Calculated properties

scalar-relativistic Hartree-Fock gives an isolated neutral O–Tc atom pair (lowest-energy electronic solution found, classical scattering integral over the repulsive part of the pair potential, energy as E_CM) (remark: not checked against measurements) a diffusion cross section at 100 eV of 2.48 Å², a diffusion cross section at 300 eV of 1.56 Å², a diffusion cross section at 1000 eV of 0.804 Å² and a diffusion cross section at 3000 eV of 0.364 Å².
r²SCAN predicts that Mo_Si in 4H-SiC (lowest formation energy configuration for each q) (remark: not checked against measurements) has a lowest principal value of the defect elastic dipole, q = +2, Fermi energy at the valence-band maximum (expansion positive) of 0.8 eV, a second-largest principal value of the elastic dipole tensor P_ij at q = +2 with the Fermi level at the valence band edge (positive sign for expansion) of 11.4 eV and a highest principal component of the elastic dipole tensor, P_max (charge state +2, Fermi level at the valence band maximum, positive for expansion of the host) of 11.4 eV.
transition-state theory on ωB97M-V//r2SCAN+rVV10 gives the reaction O-H* + Hf(NMe2)4 → O-Hf(NMe2)3* + HNMe2 (Hf(NMe2)4 = tetrakis(dimethylamido)hafnium) on amorphous Ta2O5 with 4.7 OH/nm² (at a gas pressure of 10 Pa, in a 1.27 nm² simulation cell) (remark: r2SCAN+rVV10 missed its lab check on sticking probabilities; an upper limit; no saddle was found; one patch of a glass that a learned potential made; the slab has a lower form; with estimated vibrations) a log10 of the reaction probability at 250 °C of 0.0.
harmonic transition-state theory on r2SCAN+rVV10//rev-vdW-DF2 predicts that the formation of MoO2(NH2)* and H* from MoO2(NH3)* on the Mo/N-terminated β-Mo2N(001) slab (remark: the same calculation in rev-vdW-DF2 missed its lab check on barriers) has a log10 of the forward rate constant in s⁻¹ at 200 °C of -2.0, a log10 of the forward rate constant in s⁻¹ at 300 °C of 0.4, a log10 of the forward rate constant in s⁻¹ at 400 °C of 2.1 and a log₁₀(k_−1/s⁻¹), reverse step, per site with θ = 1 for each reacting adsorbate, T = 300 °C of -2.5.
r2SCAN+rVV10 on rev-vdW-DF2 geometries gives an ordered monolayer of the phosphonic acid C10H6F17O3P (R-PO(OH)2 → RPO3* + H2, R = 1H,1H,2H,2H-perfluorodecyl) on bare Mo(110) surface (remark: not checked against measurements; a small difference, which magnifies errors) a differential reaction energy per molecule from 2.38 to 2.86 molecules/nm² (negative = favorable) of -4.5 eV and a differential reaction energy per molecule from 2.86 to 3.58 molecules/nm² (negative = favorable) of -4.5 eV.
r²SCAN predicts that fcc-Ir(111)/rs-TiN(111)/fcc-Ir(111) with an N-terminated, 3-atomic-layer TiN film (lowest layer named first, shared in-plane supercell holding 16:13:16 surface cells, peak strain 0.5%, angle between close-packed rows across the lower interface 14°, across the upper 14°, metal on both sides oriented alike) (remark: this method missed its lab check; an idealized interface) has an interfacial adhesion energy of the top Ir on TiN of 2.72 J m-2.
ωB97M-V/SMD//B3LYP-D4 gives aq. H2O2 oxidation of SiH2F-GeH3 (Si-Ge bond, SiGe cluster model) (3 more waters included explicitly, 1 mol dm⁻³ etchant, oxidation proceeds stepwise) (remark: this method missed its lab check) a ΔE_elec of the reactant complex vs. separated reactants of -30.2 kJ mol⁻¹, a ΔE_elec of TS1 (Si–O formation, 2 H transfers) vs. separated reactants of -1.2 kJ mol⁻¹, an electronic energy of the intermediate (IM, adduct) relative to the separated-reactant asymptote of -6.6 kJ mol⁻¹, an electronic energy of the second transition state relative to the separated reactants (Ge-O forms, Si-Ge breaks, O-O breaks and 2 H transfers) of 34.5 kJ/mol and a relative electronic energy of the product complex (separated reactants set to zero) of -496.1 kJ mol⁻¹.
transition-state theory on CCSD(T)//PBE0-D3(BJ) gives the gas-phase reaction AlHMe2 + HF → AlHMeF + CH4 (remark: not checked against measurements; the reactants first form a complex; the barrier from the reactants' complex may be much higher) a base-10 logarithm of the per-molecule reaction rate in s⁻¹ at 200 °C and p(co-reactant) = 100 Pa of 5.0, a base-10 logarithm of the per-molecule reaction rate in s⁻¹ at 300 °C and p(co-reactant) = 100 Pa of 4.7 and a base-10 logarithm of the per-molecule reaction rate in s⁻¹ at 400 °C and p(co-reactant) = 100 Pa of 4.4.
r2SCAN+rVV10 predicts that one Bi atom on free-standing monolayer h-BN with a 21.8° tilt boundary of pentagons and heptagons, with N-N bonds (where it lands from above) (remark: this method missed its lab check) has a vertical displacement from the sheet midplane, upward positive of 3.45 Å.
HSE gives F on O's site next to N on O's site in HfO2 (Pca21) (in its lowest form at each charge) (remark: not checked against measurements) a lowest principal value of the defect elastic dipole, q = -2, Fermi energy at the valence-band maximum (expansion positive) of 2.2 eV, a second-largest principal value of the elastic dipole tensor P_ij at q = -2 with the Fermi level at the valence band edge (positive sign for expansion) of 10.3 eV and a highest principal component of the elastic dipole tensor, P_max (charge state -2, Fermi level at the valence band maximum, positive for expansion of the host) of 21.3 eV.
r2SCAN+rVV10 predicts that an unsupported 8-cation-layer (101) slab cleaved from ferroelectric o-Hf0.5Zr0.5O2 (Pca21) (polar axis [001], Hf planes alternating with Zr planes, adsorbed Cl⁻ (positive face) and H⁺ (negative face), each at a coverage of 1 per 37 Å²) (remark: not checked against measurements) has a mean bond length of Cl bound to 1 cation (at the polarization's positive face) of 2.41 Å, a mean Bader charge of Cl bound to 1 cation (at the polarization's positive face) of -0.70 e, a mean cation–O bond length for 3-coordinate O on the positively polarized surface of 2.16 Å and an average Bader charge of 3-fold coordinated O on the positive polar surface of -1.30 e.
r2SCAN on r2SCAN+rVV10 geometries predicts that anatase TiO2 (101) (bulk I41/amd, free-standing slab, 4 cation layers) (2 by 1 cell, each surface having taken up 2 H2O for every 39 Å²) (remark: the same calculation in r2SCAN+rVV10 missed its lab check) has a surface energy (mean of both faces, relative to the crystal and free H2O at 0 K) of -0.05 J m-2 and a total-energy change on adsorption per H2O added to the pristine slab (negative if stabilizing) of -0.865 eV.
PBEsol ΔSCF on r2SCAN+rVV10 geometries predicts that a surface Ru atom (bonded to 9 Ru, and to 2 C of the adsorbate; level with the adsorbate-free surface's top heavy atom; one of 2 alike) beside intact adsorbed MgCp2 on clean Ru(0001) surface (surface coverage 0.99 nm⁻²) (remark: its lab check passed, but had no case like this; partly dissociated, with a bond stretched by over 18%) has an E_B(Ru 3d5/2) (E_F = 0, calibrated to one experimental line) of 279.76 eV and a Ru 3d5/2 BE shift from the substrate signal of -0.23 eV.
rev-vdW-DF2 predicts that CH3I adsorbed on Al/Ir-terminated IrAl(110) has a minimum bond length from adsorbed-species iodine to surface iridium of 2.70 Å, a C-H bond length of the adsorbed species of 1.09 Å and a C-I bond length of the adsorbed species of 2.18 Å.
PBEsol + Landauer transport predicts that O interstitial at the asymmetric Σ75 (3 -4 0)/(2 -11 10) grain boundary in fcc Rh (misorientation 52.2°) (site ranked 84 of 164 by stability with a machine-learned interatomic potential (1 = most stable), 0.92 solute atoms/nm²) (remark: the same calculation in r2SCAN missed its lab check on pure metals' clean boundaries) has an additional specific resistance due to the solute of 0.035 fΩ m², a resistance-area product of 0.459 fΩ m², an average probability that an electron coming from the (3 -4 0) grain is reflected of 51.8 %, an average probability that an electron coming from the (2 -11 10) grain is reflected of 51.2 % and a Landauer conductance divided by cross-sectional area of 1.122 ×10¹⁵ S/m².
ωB97X-D3(BJ) gives gaseous Fe(CO)(NO)2⁺ (doublet, cation of: carbonyldinitrosyliron) a zero-point energy E_ZP of 0.577 eV, a lowest harmonic wavenumber ν̃_min of 22 cm^-1 and a largest harmonic wavenumber of 2336 cm^-1.
a collision-limit estimate on ωB97M-V//PBE0-D3(BJ) gives the gas-phase reaction MoO2Cl2(NHMe2) → MoO2Cl2 + HNMe2 (remark: not checked against measurements) a maximum possible log10 k∞ at 200 °C, k∞ in s⁻¹ of 8.9, a maximum possible log10 k∞ at 300 °C, k∞ in s⁻¹ of 10.7 and a maximum possible log10 k∞ at 400 °C, k∞ in s⁻¹ of 11.8.
r2SCAN+rVV10//rev-vdW-DF2 predicts that Ta(HN(CH3)2)(N(CH3)2)2(NH2) adsorbed on N-terminated ε-TaN(10-11) (remark: the same calculation in rev-vdW-DF2 missed its lab check) has a formation energy ΔE_f with respect to solid tantalum and gaseous CH4, NH3 and H2 of 0.96 eV.
r2SCAN+rVV10//rev-vdW-DF2 gives (CH3)3CN* → CH3C(CH2)(CH3)N* + H* on N-precovered, Si-terminated tetragonal MoSi2(112) (7.3 N/nm²) (slab cell with a surface area of 1.24 nm²) (remark: the same calculation in rev-vdW-DF2 missed its lab check on clean surfaces' barriers; the layer has a lower arrangement that the search missed; the surface itself rearranges; may include a further rebuilding of the surface) an E_TS(covered) − E_TS(clean), both relative to the gas phase of -0.08 eV.
r2SCAN with half a core hole predicts that an O atom (neighbours In at 2.08 Å (which has 6 O), In at 2.12 Å (5 O), In at 2.17 Å (5 O)) in a-In–Ga–Zn–O with cation ratio In:Ga:Zn = 10:1:1 (no defects, quench #4, broadening = 1 eV, energy calibrated to expt. ZnO peak) (remark: such values missed their lab check; a learned potential made the glass) has an O K-edge absorption onset at a cross section of 0.25 Mb of 530.70 eV, an absorption-weighted mean photon energy ⟨E⟩ at the O K edge from 528 to 548 eV of 538.43 eV, an O K-edge XAS peak position (1st of 4 peaks) of 532.7 eV, a photon energy of O K-edge absorption peak 2 of 4 of 536.9 eV, a position of the 3rd of 4 oxygen K-edge X-ray absorption peaks of 540.1 eV and an O K-edge XAS peak position (4th of 4 peaks) of 541.8 eV.
TASK predicts that Ta3Be2 (P4/mbm) (remark: not checked against measurements) has a spin-summed Fermi surface area of 32.1 Å⁻², a Fermi velocity averaged over the Fermi surface of 4.80 ×10⁵ m/s and a Fermi-level DOS per atom of 0.649 states/(eV atom).
RPBE//rev-vdW-DF2 gives the reaction 2 Ni(CO)4(g) + SiH4(g) → Ni2Si(s) + 8 CO(g) + 2 H2(g) (remark: this method missed its lab check, putting depositions too far uphill) a reaction energy from total electronic energies of 3.75 eV, a ΔG at 200 °C with each gas at 1 bar of -1.09 eV, a ΔG at 300 °C with each gas at 1 bar of -2.01 eV and a ΔG at 400 °C with each gas at 1 bar of -2.92 eV.
GGA-PBEsol predicts that adsorbed Mo cluster of size n = 6 on Cu(100) (lowest-energy isomer identified, without surface reaction) (remark: the same calculation in r2SCAN+rVV10 missed its lab check) has an E_b = [n E_adatom/slab − E_cluster/slab − (n − 1) E_slab]/n of 2.33 eV, an energy per atom relative to the bulk metal of 1.63 eV, an E_bind per atom, free-atom reference (positive = stable) of 5.49 eV, a splitting energy into 4-atom + 2-atom adsorbed clusters of 1.75 eV and a splitting energy into 3-atom + 3-atom adsorbed clusters of 2.70 eV.
HSE06 on r2SCAN geometries predicts that a Ga atom (neighbours O at 1.84, 1.87, 1.88 and 1.90 Å; nearest metal Zn at 3.21 Å; 4.65 Å from the defect) at an O vacancy (charge +1; the missing O was bonded to 1 In, 1 Ga and 1 Zn; nearest metals Ga at 1.9 Å, In at 2.1 Å, Zn at 2.7 Å, Zn at 2.8 Å and Zn at 3.4 Å) in low-density amorphous InGaZnO4 (5.53 g/cm³) (remark: not checked against measurements; a learned potential made the glass; it may ionize in a larger cell; this method's Ga and In couplings were 30 to 70% too small in two measured radicals; the isotropic part lacks core polarization; this form is never the stable one in HSE06) has an A_iso(⁶⁹Ga) of 72.3 MHz, a principal value of A(⁶⁹Ga) with the smallest magnitude of 70.2 MHz, a ⁶⁹Ga hyperfine principal value (intermediate in magnitude) of 70.4 MHz and a largest-magnitude principal value of the ⁶⁹Ga hyperfine tensor of 76.4 MHz.